Computed values

crystal, system, method, remark, result
β-Si₃N₄(0001) terminated with 6.0 Cl/nm² and 6.0 NH/nm², "tetrakis(dimethylamido)hafnium adsorbed, at a gas pressure of 10 Pa, in a 1.50 nm² simulation cell", transition-state theory on r2SCAN+rVV10, not checked against measurements, "log10 of the equilibrium fractional coverage by the intact molecule, ignoring reactions (250 °C) -10.2"
bare W(110) surface, "reaction Hf(NMe2)4 → C8H23HfN4* + H* (by C-H scission; Hf(NMe2)4 = tetrakis(dimethylamido)hafnium) at a full inhibitor layer of (3-aminopropyl)triethoxysilane (bound by APTES → SiC7H18NO2* + C2H5O*; 1.3 per nm²), less one molecule per cell,, surface cell area 1.48 nm²", rev-vdW-DF2//r2SCAN+rVV10, not checked against measurements; an unconfirmed saddle, "transition-state energy (relative to the separated reactants) -1.44 eV; activation barrier (from the adsorbed state) 0.58 eV; shift of the transition-state energy by the inhibitor (inhibited less uninhibited surface, each at its best site) 1.59 eV"
Si(100)-(2×1) surface with one NH₂ and one H per dimer and all NH₂ groups aligned on one side of the row, "reaction Si-H* + MoOCl4 → Si-MoOCl3* + HCl, surface cell area 1.18 nm²", r2SCAN+rVV10, not checked against measurements, reaction energy (from the separated reactants to the adsorbed products) -0.76 eV; reaction energy (from the separated reactants to the separated products) -0.62 eV; desorption energy of the gaseous product 0.14 eV
bare NiAl(110) slab, "reaction MoO2Cl2 → MoO2Cl2* (between the inhibitors) at a full inhibitor layer of butanethiol (bound by BuSH → C4H9S* + ½ H2; 6.5 per nm²), less one molecule per cell,, surface cell area 0.92 nm²", rev-vdW-DF2//r2SCAN+rVV10, not checked against measurements; the reference layer relaxed to a lower form; the top may be a constrained point on the way into the layer, transition-state energy (relative to the separated reactants) 0.19 eV
amorphous MoO3 with 4.1 OH per nm² (a model of molybdenum's native oxide), "tricarbonyl(trimethylenemethane)ruthenium adsorbed on a full inhibitor layer of butanethiol (bound by BuSH + OH* → C4H9S* + H2O; 4.1 per nm²), less one molecule per cell,, 1.46 nm² cell, gas at 10 Pa", transition-state theory on rev-vdW-DF2//r2SCAN+rVV10, not checked against measurements; one patch of a glass that a learned potential made; with estimated vibrations, "log10 of the equilibrium fractional coverage by the intact molecule, ignoring reactions (250 °C) -7.7"
bare TiN(100) slab, "reaction [C4H7O2]* + Ru(tmm)(CO)3 → [C4H7O2]Ru(tmm)(CO)2* + CO (Ru(tmm)(CO)3 = tricarbonyl(trimethylenemethane)ruthenium) at a full inhibitor layer of butanoic acid (bound by nPrCOOH → C4H7O2* + ½ H2; 5.6 per nm²), surface cell area 1.78 nm²", r2SCAN+rVV10, "not checked against measurements; from a constrained structure, not a true saddle", transition-state energy (relative to the separated reactants) 6.88 eV
bare Mo(110) surface, "reaction MoCl5 → MoCl4* + Cl* at a full inhibitor layer of octylphosphonic acid (bound by OctPO3H2 → PC8H18O3* + ½ H2; 5.9 per nm²), less one molecule per cell,, at a gas pressure of 10 Pa, in a 1.54 nm² simulation cell", transition-state theory on rev-vdW-DF2//r2SCAN+rVV10, "not checked against measurements; each molecule is taken to wait as the bound ion; from a constrained structure, not a true saddle; the adsorbed precursor is ionized, so this holds only at about one per cell; the reference layer relaxed to a lower form; the top may be a constrained point on the way into the layer; with estimated vibrations", log10 of the rate constant of the reaction from the adsorbed state in s⁻¹ (400 °C) -5.9
bare Cu(111), "reaction Hf(NMe2)4 → C8H23HfN4* + H* (by C-H scission; Hf(NMe2)4 = tetrakis(dimethylamido)hafnium) at a full inhibitor layer of butanoic acid (bound by nPrCOOH → C4H7O2* + ½ H2; 6.1 per nm²), 1.48 nm² cell, gas at 10 Pa", transition-state theory on r2SCAN+rVV10, "not checked against measurements; a surface atom is drawn up, over an unknown barrier; from a constrained structure, not a true saddle; with estimated vibrations", log10 of the prefactor of the reaction from the adsorbed state in s⁻¹ (250 °C) 9.9; log10 of the rate constant of the reaction from the adsorbed state in s⁻¹ (250 °C) -28.5
bare Ru(0001) surface, "reaction [C3H3N2]* + Ru(tmm)(CO)3 → [C3H3N2]Ru(tmm)(CO)2* + CO (Ru(tmm)(CO)3 = tricarbonyl(trimethylenemethane)ruthenium) at a full inhibitor layer of imidazole (bound by imidazole → C3H3N2* + ½ H2; 4.4 per nm²), less one molecule per cell,, surface cell area 1.57 nm²", r2SCAN+rVV10, not checked against measurements; other bonds change too, reaction energy (from the separated reactants to the adsorbed products) -1.90 eV; reaction energy (from the separated reactants to the separated products) 0.16 eV
hydroxylated (0001) surface of hexagonal La₂O₃ with 10.0 OH groups per nm², "tetrakis(dimethylamido)hafnium adsorbed, surface cell area 1.20 nm²", transition-state theory on r2SCAN+rVV10, "not checked against measurements; includes a rearrangement of the surface; the slab has a lower form; the surface has many forms, and lower ones may exist", Arrhenius activation energy of molecular desorption (250 °C) 1.94 eV; log10 of the prefactor of molecular desorption in s⁻¹ (250 °C) 24.8; log10 of the rate constant of molecular desorption in s⁻¹ (150 °C) 1.8; log10 of the rate constant of molecular desorption in s⁻¹ (250 °C) 6.2; log10 of the rate constant of molecular desorption in s⁻¹ (350 °C) 9.2; log10 of the rate constant of molecular desorption in s⁻¹ (450 °C) 11.3
hydrogen-terminated 4H-SiC(0001) surface with one H bonded to each topmost Si, "reaction Ru(PhEt)(Et-chd) → Ru(PhEt)* + Et-chd (Ru(PhEt)(Et-chd) = (1-ethyl-1,4-cyclohexadiene)(ethylbenzene)ruthenium), at a gas pressure of 10 Pa, in a 0.98 nm² simulation cell", transition-state theory on rev-vdW-DF2//r2SCAN+rVV10, this method missed its lab check on sticking probabilities; a lower path may exist; a structure isn't fully relaxed; crowded by its periodic images; on the hexagonally stacked one of this polytype's two terraces; the saddle may be that of another motion, Arrhenius activation energy of the reaction from the adsorbed state (250 °C) 1.80 eV; log10 of the rate constant of the reaction from the adsorbed state in s⁻¹ (250 °C) -3.5; log10 of the reverse rate constant in s⁻¹ (250 °C) 4.4; log10 of the reaction probability per collision (250 °C) -15.4
wurtzite CoO(0001) with 5.7 bridging OH per nm² (a model of native cobalt oxide), "reaction Ru(acac)2(CO)2 → RuC12H14O6* (in which the surface's O-H bond parts; Ru(acac)2(CO)2 = bis(acetylacetonato)dicarbonylruthenium), surface cell area 1.40 nm²", optB88-vdW//r2SCAN+rVV10, not checked against measurements; this method nearly closes the oxide's gap, reaction energy (from the separated reactants to the adsorbed products) -1.47 eV
"methyl-terminated amorphous SiO₂ with residual OH (2.8 Si-CH₃ and 1.4 OH per nm²), a model of SiOCH", "reaction O-H* + Ru(tmm)(CO)3 → O-Ru(CO)3(tmm·H)* (Ru(tmm)(CO)3 = tricarbonyl(trimethylenemethane)ruthenium) at a full inhibitor layer of (tert-butyl)(dimethylamino)dimethylsilane (bound by SiMe2(tBu)(NMe2) + H* → SiC6H15* + C2H7N; 0.7 per nm²), surface cell area 1.45 nm²", r2SCAN+rVV10, one patch of a glass that a learned potential made; the slab may have a lower form, reacting H-C distance at the transition state 1.51 Å; reacting Ru-O distance at the transition state 2.21 Å; reacting O-H distance at the transition state 1.13 Å; reacting Ru-C distance at the transition state 3.34 Å
amorphous Ta₂O₅ surface bearing 4.7 OH groups per nm², "reaction O-H* + Ru(cymene)(chd) → O-Ru(cymene)(chd·H)* (Ru(cymene)(chd) = (1,3-cyclohexadiene)(p-cymene)ruthenium), surface cell area 1.27 nm²", r2SCAN+rVV10, not checked against measurements; one patch of a glass that a learned potential made; other bonds change too; the slab has a lower form, reaction energy (from the separated reactants to the adsorbed products) -1.17 eV
bare Pt(111) surface, "reaction Ru(tmm)(CO)3 → Ru(tmm)(CO)2* + CO* (Ru(tmm)(CO)3 = tricarbonyl(trimethylenemethane)ruthenium) at a full inhibitor layer of butylphosphonic acid (bound by BuPO3H2 → PC4H10O3* + ½ H2; 4.8 per nm²), less one molecule per cell,, at a gas pressure of 10 Pa, in a 1.67 nm² simulation cell", transition-state theory on rev-vdW-DF2//r2SCAN+rVV10, "not checked against measurements; from a constrained structure, not a true saddle; the reference layer relaxed to a lower form; the top may be a constrained point on the way into the layer; with estimated vibrations", log10 of the rate constant of the reaction from the adsorbed state in s⁻¹ (250 °C) -8.7
clean C54-TiSi₂(001) surface, "reaction Ru(C6H6)(chd) → C12H13Ru* + H* (by C-H scission; Ru(C6H6)(chd) = (benzene)(1,3-cyclohexadiene)ruthenium), surface cell area 1.57 nm²", r2SCAN+rVV10, not checked against measurements; the slab has a lower form, "reaction energy (from the separated reactants to the adsorbed products, with the surface annealed) -2.99 eV"